{"formula": "FeO6SbY", "sg": "P312, No. 149", "xc": "r2SCAN+U", "electron effective mass for density of states calculations [m₀]": 3.2, "effective density of states at the conduction band edge at 300 K [cm⁻³]": 1.5e+20, "splitting between the lowest CB and the next like-spin CB [eV]": 4.04, "energy separation to the opposite-spin conduction band minimum [eV]": 1.30, "hole mass [m₀]": 3.0, "mh* (DOS) [m₀]": 2.1}